{"compound": "CsBC3BrF9", "space_group": "P213", "system": "(210) surface, ending in F (out of CsBF2) over F (out of CF4), CF (out of C2F), F (out of 4 F), F, C, F (out of BF), B (out of BF), CsBr2F2, F, CF, 3 F (out of 4 F), C (out of C2F), CF3 (out of CF4), CsBF2, C2F2, CsBF (out of CsBF2) and CF4", "method": "r²SCAN", "calculated gap at face [eV]": 5.96}
{"compound": "(001) Y2ZrS5 surface", "space_group": "Pnma", "system": "S-terminated, with 3 S beneath", "method": "r²SCAN", "calculated gap at face [eV]": 1.57}
{"compound": "(10-10) Cs3B6H12Se4Br surface", "space_group": "P63mc", "system": "terminated by half a plane of H2Br2, with 2 H beneath", "method": "r²SCAN", "calculated gap at face [eV]": 4.77}
{"compound": "Al2O3", "space_group": "Pna21", "system": "(010) surface, ending in O over half a plane of O and Al", "method": "r²SCAN", "calculated gap at face [eV]": 3.50}
{"compound": "hexagonal Na3Bi", "space_group": "P63/mmc", "system": "(10-11) surface, ending in Na over 2 Na", "method": "r2SCAN+rVV10", "calculated gap at face [eV]": 0.15}
{"compound": "CoPO3F·3H2O", "space_group": "P-1", "system": "(101) surface, ending in 2 H (out of OH2) over O, FH, O (out of OH2) and OH", "method": "r2SCAN+U+rVV10", "calculated gap at face [eV]": 3.54}
{"compound": "(100) ordered Mg0.25Cd0.75S surface", "space_group": "P-43m", "system": "terminated by half a plane of Cd, with 2 S beneath", "method": "r2SCAN+rVV10", "calculated gap at face [eV]": 2.09}
{"compound": "(101) C12H10O2PbS2 surface", "space_group": "P21/c", "system": "H-terminated, with half a plane of H4C2O2, 2 C and H beneath", "method": "r2SCAN+rVV10", "calculated gap at face [eV]": 1.37}
{"compound": "(010) KCuZrSe3 surface", "space_group": "Cmcm", "system": "terminated by half a plane of K, with 2 Se beneath", "method": "r²SCAN", "calculated gap at face [eV]": 0.51}
{"compound": "(01-2) Gd4Hf3O12 surface", "space_group": "P-1", "system": "terminated by 2 O, with O beneath", "method": "r²SCAN", "calculated gap at face [eV]": 4.14}
{"compound": "(100) Ca2MoO4 surface", "space_group": "Pbca", "system": "O-terminated, with O and Ca2Mo beneath", "method": "r2SCAN+U", "calculated gap at face [eV]": 1.58}
{"compound": "BaAl2Te4", "space_group": "P4/nbm", "system": "(100) surface, ending in 2 Te over BaAl2", "method": "r2SCAN+rVV10", "calculated gap at face [eV]": 1.93}
{"compound": "(1-21) Cu2Mg7O9 surface", "space_group": "P-1", "system": "terminated by 2 O, with Cu2Mg7O5 beneath", "method": "r²SCAN", "calculated gap at face [eV]": 1.10}
{"compound": "CaCu2F9", "space_group": "P321", "system": "(01-12) surface, ending in CuF2 over F", "method": "r²SCAN", "remark": "The electron affinity lies outside the usual range, so it may be wrong", "calculated gap at face [eV]": 0.26}
{"compound": "GaV2O5", "space_group": "P-1", "system": "(010) surface, ending in 2 O over 2 O and GaVO2", "method": "r²SCAN", "calculated gap at face [eV]": 0.00}
{"compound": "MnPSe3", "space_group": "R-3", "system": "(01-12) surface, ending in half a plane of Se over Mn, 2 Se and P", "method": "r2SCAN+rVV10", "calculated gap at face [eV]": 1.58}
{"compound": "BaCF", "space_group": "C2/m", "system": "(20-1) surface, ending in F over C", "method": "r²SCAN", "calculated gap at face [eV]": 3.30}
{"compound": "Zr(AsO4)F", "space_group": "C2/m", "system": "(010) surface, ending in O over ZrAsO2F", "method": "r²SCAN", "calculated gap at face [eV]": 4.80}
{"compound": "(010) ordered Cd0.5Zn0.5Te surface", "space_group": "Cm", "system": "CdZnTe2-terminated, with CdZnTe2 beneath", "method": "r2SCAN+rVV10", "calculated gap at face [eV]": 1.40}
{"compound": "(001) SrV3O8 surface", "space_group": "C2/m", "system": "terminated by half a plane of Sr, with O beneath", "method": "r2SCAN+U", "calculated gap at face [eV]": 0.95}
{"compound": "(010) CaMn2O4 surface", "space_group": "Pbcm", "system": "terminated by half a plane of O, with O beneath", "method": "r2SCAN+U", "calculated gap at face [eV]": 1.63}
{"compound": "(110) melilite Sr2CoSi2O7 surface", "system": "terminated by half a plane of Co, with 2 O beneath", "method": "r2SCAN+U", "calculated gap at face [eV]": 3.04}
{"compound": "(100) Be2Ge2AsP3 surface", "space_group": "C2", "system": "terminated by half a plane of P, with BeGe beneath", "method": "r²SCAN", "calculated gap at face [eV]": 0.60}
{"compound": "ZnMoF5", "space_group": "C2/c", "system": "(001) surface, ending in half a plane of ZnF over F", "method": "r2SCAN+U", "calculated gap at face [eV]": 2.59}